First-principles data

Calculations on the (001) face of tetragonal CuZr₂ (5.5-Å-thick slab) with GGA-PBEsol yield a surface energy of 2.22 J/m2.
With GGA-PBEsol, we obtain for the (010) surface of NbAl (Cmmm) (19.3 Å film) a work function of 4.19 eV.
With PET-OMAD-S (machine-learned potential), we obtain for ordered CdS₀.₆Se₀.₄ (R3m, #160) a volume of 26.0 Å³/atom.
Calculations on a (100) film of PdNiGeSi (about 8 Å thick (on the ordered crystal's own axes)) with GGA-PBEsol yield a density of states within about 0.2 eV of the Fermi level of 0.442 states/eV per atom.
With r²SCAN, we obtain for Nb6BiSb (Pm-3) a bulk modulus of 174 GPa.
Calculations on a neutral O vacancy (site 4 of 6) in MgZn5O6 (P3m1) (36-atom cell) with HSE06@PBE yield a calculated widest gap near the Fermi level of 2.001 eV and a calculated gap between filled and empty levels of 2.001 eV.
With PBEsol+D3(BJ), we obtain for Al4Ga2As3I3 (Cm) a density of states within about 0.4 eV of the Fermi level of 0.248 states/eV per atom.
With GGA-PBEsol, we obtain for Bᵢ⁰ in BaB₂S₄ (Cc, #9) (28-atom supercell, elemental reference states) a formation energy of 2.58 eV.
Calculations on Vac(Co)⁰ (next to 6 Co, 3 Ge and 4 Si) in ordered CoGe₀.₅Si₀.₅ (P2₁, #4) (32-atom supercell, elemental reference states) with GGA-PBEsol yield a formation energy of 1.26 eV.
With r²SCAN, we obtain for Cuᵢ⁰ in chalcopyrite-type zinc germanium phosphide (32-atom supercell, elemental reference states) a formation energy of 2.12 eV.
Calculations on a nanosheet of TiSnTeSSe₂ with GGA-PBE yield a formation energy of -0.62 eV/atom.
With GGA-PBEsol, we obtain for LuScY2O6 (Cm) (remark: doubtful) a hole mass (harmonic mean over directions) of 1.358 m_e.
Calculations on the (112̄0) face of YAlO₃ (yttrium orthoaluminate) (R3̄c, #167) (7.9-Å-thick slab) with PET-OMat-S (machine-learned potential) yield a surface energy of 1.21 J/m2.
Calculations on Fe(Al) in ordered Al₀.₅Ga₀.₅P (P4̄m2, #115) (doped with 10% iron) with GGA-PBE (remark: doubtful: the moment doesn't fit the electron count, so bands are partly filled on this k-mesh) yield a net spin moment of the cell of 4.188 μB and a largest spin moment on one atom of 2.813 μB.
Calculations on CsBi₂ (Fd3̄m, #227) with GGA-PBEsol yield a lattice constant a of 9.618 Å. Experimentally, it has a = 9.76 Å (C15 Cu2Mg type).
With GGA-PBEsol, we obtain for TiNbO₄ (Cmmm, #65) a lattice constant a of 6.623 Å, a lattice constant b of 6.761 Å, a lattice constant c of 2.953 Å, a density of 5.143 g/cm³, a mean distance to the nearest neighbour of 1.981 Å and a shortest distance between two atoms of 1.969 Å.
With r²SCAN, we obtain for the (100) face of cotunnite-type barium hydride (13.3-Å-thick slab) an electron affinity of 1.71 eV.
With LDA, we obtain for the (0001) surface of C40 NbSi2 (P6222) (6.6 Å film) (remark: doubtful: it includes the strain energy of another functional's geometry) a surface energy of 2.61 J/m2.
With r²SCAN, we obtain for CsCd4As3 (R-3m) a calculated band gap of 0.00 eV.
Calculations on a neutral O vacancy (6-fold site) in Sr2RuNbO6 (I4/m) (30-atom cell, from the pure elements) with GGA-PBEsol yield a formation energy of 4.92 eV.
Calculations on the (001) face of TiGeSi (C2/c, #15) (8.6-Å-thick slab) with LDA yield a density of states within about 0.2 eV of the Fermi level of 0.821 states/eV per atom.
With r²SCAN, we obtain for the (110) surface of ScTaFe2 (Fm-3m) (6.4 Å film) (remark: doubtful: it includes the strain energy of another functional's geometry) a surface energy of 2.64 J/m2.
Calculations on the (11-20) surface of ScGaZnO4 (R3m) (6.5 Å film) with LDA yield an electron affinity of 3.60 eV.
With GGA-PBEsol, we obtain for the (111) face of L12 NbZn₃ (6.8-Å-thick slab) a density of states within about 0.2 eV of the Fermi level of 0.966 states/eV per atom.